Within r²SCAN, cubic Al4Cu3CeO12 [Im-3] is found to have a calculated bandgap energy of 0.00 eV.